Simulation summary

Compound  Symmetry  Theory  Volume [Å³ per atom]
ZnMg2As2  P3m1, #156  DFT (r2SCAN)  20.0
CdAgCsSe2  Cmme, #67  SevenNet-0 (machine-learned potential)  33.4